Computed values

[DFT (r2SCAN)] Y2Sc2CSn2(100) slab (I4/mmm), 11.2 Å film: E_surf = 1.52 J/m2
[r²SCAN+SOC] Lu2Ni2In (P4/mbm), (100) surface, 10.8 Å film (remark: doubtful: it includes the strain energy of another functional's geometry): E_surf = 1.52 J/m2